{"formula": "TlLaS4", "sg": "P4/nbm", "xc": "DFT-r2SCAN", "density [g/cm^3]": 5.12, "formation energy with respect to competing phases [meV atom⁻¹]": 30, "atomisation energy per atom [eV atom⁻¹]": 4.13}
{"formula": "Na2 O3 Si1", "sg": "Cmc2₁, orthorhombic", "xc": "DFT-r2SCAN", "density [g/cm^3]": 2.65, "formation energy with respect to competing phases [meV atom⁻¹]": -46, "atomisation energy per atom [eV atom⁻¹]": 5.11, "observed": "density = 2.614 g/cm³"}
{"formula": "S6 Sc1 Tm3", "sg": "R3̄, rhombohedral", "xc": "DFT-r2SCAN", "density [g/cm^3]": 5.12}
{"formula": "Hf2Ni8Be9", "sg": "R-3m", "xc": "DFT-r2SCAN", "density [g/cm^3]": 7.82, "atomisation energy per atom [eV atom⁻¹]": 4.79, "DOS(EF) [per eV per atom]": 0.67}
{"formula": "Fe2 Mn2 Pd1 Zn1", "sg": "P4/nmm, tetragonal", "xc": "DFT-r2SCAN", "density [g/cm^3]": 8.10, "formation energy with respect to competing phases [meV atom⁻¹]": 51, "atomisation energy per atom [eV atom⁻¹]": 3.73, "DOS(EF) [per eV per atom]": 0.45}
{"formula": "Cu5 U1", "sg": "F4̄3m, cubic", "xc": "DFT-PBE", "density [g/cm^3]": 10.52, "formation energy with respect to competing phases [meV atom⁻¹]": 89, "atomisation energy per atom [eV atom⁻¹]": 3.89, "DOS(EF) [per eV per atom]": 1.25, "observed": "density = 10.6 g/cm³"}
{"formula": "PbGeO3", "sg": "Pm-3m", "xc": "DFT (LDA)", "density [g/cm^3]": 9.90, "DOS(EF) [per eV per atom]": 0.01, "observed": "PbGeO3 (phase not stated): density = 6.54 g/cm³ (single crystal)"}
{"formula": "Ce2Ru5Ge4", "sg": "Fmmm", "xc": "DFT-r2SCAN", "density [g/cm^3]": 8.88, "formation energy with respect to competing phases [meV atom⁻¹]": 138, "atomisation energy per atom [eV atom⁻¹]": 5.51, "DOS(EF) [per eV per atom]": 0.72}
{"formula": "Au1 S2 Tl1", "sg": "Imma, orthorhombic", "xc": "DFT-r2SCAN", "density [g/cm^3]": 8.36, "formation energy with respect to competing phases [meV atom⁻¹]": 60, "atomisation energy per atom [eV atom⁻¹]": 3.06}
{"formula": "As1 Ba1 H1 Mn1", "sg": "P4/nmm, tetragonal", "xc": "DFT-r2SCAN", "density [g/cm^3]": 5.12, "formation energy with respect to competing phases [meV atom⁻¹]": -37, "atomisation energy per atom [eV atom⁻¹]": 3.51}
{"formula": "Ba1 Bi1 Pb2", "sg": "R3̄m, rhombohedral", "xc": "DFT-r2SCAN", "density [g/cm^3]": 9.04, "atomisation energy per atom [eV atom⁻¹]": 3.02, "DOS(EF) [per eV per atom]": 0.39}
{"formula": "Ca2 Fe1 O6 Ta1", "sg": "Fm3̄m, cubic", "xc": "r2SCAN+U", "density [g/cm^3]": 5.65}
{"formula": "zinc-blende BN", "xc": "DFT-r2SCAN", "density [g/cm^3]": 3.50, "atomisation energy per atom [eV atom⁻¹]": 6.81, "observed": "density = 3.48 g/cm³ (cubic, zincblende, theoretical density), cohesive energy = 6.7 eV per atom (zincblende)"}
{"formula": "AlPO4", "sg": "Imm2", "xc": "DFT-PBE", "density [g/cm^3]": 1.66, "formation energy with respect to competing phases [meV atom⁻¹]": 54, "atomisation energy per atom [eV atom⁻¹]": 5.81, "observed": "AlPO4 (phase not stated): density = 2.59 g/cm³ (288 to 298 K)"}
{"formula": "Co4 K1 Se4", "sg": "Cmmm, orthorhombic", "xc": "DFT-r2SCAN", "density [g/cm^3]": 4.75, "atomisation energy per atom [eV atom⁻¹]": 3.77, "DOS(EF) [per eV per atom]": 0.44}
{"formula": "C2 Gd1 Ru1", "sg": "Cmcm, orthorhombic", "xc": "DFT-r2SCAN", "density [g/cm^3]": 8.89, "atomisation energy per atom [eV atom⁻¹]": 6.66, "DOS(EF) [per eV per atom]": 0.47}
{"formula": "Ag1 C1 N1 O1", "sg": "P2₁/m, monoclinic", "xc": "DFT-r2SCAN", "density [g/cm^3]": 4.19, "formation energy with respect to competing phases [meV atom⁻¹]": 231, "atomisation energy per atom [eV atom⁻¹]": 4.81, "observed": "density = 4 g/cm³ (293 K)"}
{"formula": "Ba1 Ni1 O2", "sg": "Cmcm, orthorhombic", "xc": "r2SCAN+U", "density [g/cm^3]": 5.45}
{"formula": "Gd2 Mn1 O5", "sg": "C2/m, monoclinic", "xc": "DFT-PBE", "density [g/cm^3]": 7.02, "formation energy with respect to competing phases [meV atom⁻¹]": -28, "atomisation energy per atom [eV atom⁻¹]": 6.22}
{"formula": "Li5 Sn1", "sg": "F4̄3m, cubic", "xc": "DFT-r2SCAN", "density [g/cm^3]": 2.43, "atomisation energy per atom [eV atom⁻¹]": 2.10, "DOS(EF) [per eV per atom]": 0.05}
{"formula": "Hf1 O4 Zr1", "sg": "P2₁, monoclinic", "xc": "DFT-r2SCAN", "density [g/cm^3]": 8.20, "formation energy with respect to competing phases [meV atom⁻¹]": 19, "atomisation energy per atom [eV atom⁻¹]": 7.66}
{"formula": "K1 Ni2 O6 Te1", "sg": "Ama2, orthorhombic", "xc": "r2SCAN+rVV10", "density [g/cm^3]": 4.39, "formation energy with respect to competing phases [meV atom⁻¹]": 7, "atomisation energy per atom [eV atom⁻¹]": 4.38}
{"formula": "Al3 La2 Mg1", "sg": "P6₃/mmc, hexagonal", "xc": "DFT-r2SCAN", "density [g/cm^3]": 4.49, "formation energy with respect to competing phases [meV atom⁻¹]": -2, "atomisation energy per atom [eV atom⁻¹]": 3.84, "DOS(EF) [per eV per atom]": 0.47}
{"formula": "CaNiIr", "sg": "Imma", "xc": "DFT-r2SCAN", "density [g/cm^3]": 9.85, "formation energy with respect to competing phases [meV atom⁻¹]": -62, "atomisation energy per atom [eV atom⁻¹]": 5.02, "DOS(EF) [per eV per atom]": 0.65}
{"formula": "Ba1 Be2 P2", "sg": "I4/mmm, tetragonal", "xc": "r2SCAN+rVV10", "density [g/cm^3]": 4.03, "atomisation energy per atom [eV atom⁻¹]": 4.30}
{"formula": "F8 Li2 V3", "sg": "R3̄m, rhombohedral", "xc": "r2SCAN+rVV10", "density [g/cm^3]": 3.51, "formation energy with respect to competing phases [meV atom⁻¹]": 65, "atomisation energy per atom [eV atom⁻¹]": 4.97}
{"formula": "PbTaO4", "sg": "C2/c", "xc": "r2SCAN+rVV10", "density [g/cm^3]": 9.43, "formation energy with respect to competing phases [meV atom⁻¹]": 34, "atomisation energy per atom [eV atom⁻¹]": 6.14}
{"formula": "B4 Mn1 Re1 Sm2", "sg": "P2₁/m, monoclinic", "xc": "DFT-r2SCAN", "density [g/cm^3]": 9.20, "DOS(EF) [per eV per atom]": 0.408}
{"formula": "Ge2 Se2 Th3", "sg": "I2₁3, cubic", "xc": "DFT-r2SCAN", "density [g/cm^3]": 9.29, "formation energy with respect to competing phases [meV atom⁻¹]": 4, "atomisation energy per atom [eV atom⁻¹]": 5.77, "DOS(EF) [per eV per atom]": 0.186}
{"formula": "Cl2 Cs2 I2 Sn1", "sg": "Fmm2, orthorhombic", "xc": "DFT-r2SCAN", "density [g/cm^3]": 3.86, "formation energy with respect to competing phases [meV atom⁻¹]": -9, "atomisation energy per atom [eV atom⁻¹]": 2.96}
{"formula": "Lu2Fe3Si", "sg": "R-3m", "xc": "DFT-r2SCAN", "density [g/cm^3]": 9.72, "formation energy with respect to competing phases [meV atom⁻¹]": 30, "atomisation energy per atom [eV atom⁻¹]": 4.88, "DOS(EF) [per eV per atom]": 0.52}
{"formula": "Mg1 Mn1 S2", "sg": "R3̄m, rhombohedral", "xc": "DFT-r2SCAN", "density [g/cm^3]": 3.37, "formation energy with respect to competing phases [meV atom⁻¹]": 36, "atomisation energy per atom [eV atom⁻¹]": 4.07}